First-principles data

Q: What does HSE06+D3 give for Se2S in P21 (-2.4% biaxial strain in the (001) plane)?
A: The volume is 28 Å³/atom.

Task: estimate the r2SCAN+D3(BJ) result for rhombohedral Cl3GeH4N in R3.
Answer: onset of strong absorption (10 per μm) 3.179 eV, reflectance at 589 nm 11.15 %, refractive index at 589 nm 2.002, extinction coefficient at 589 nm 0.000, refractive index at 193 nm 1.917 and extinction coefficient at 193 nm 0.583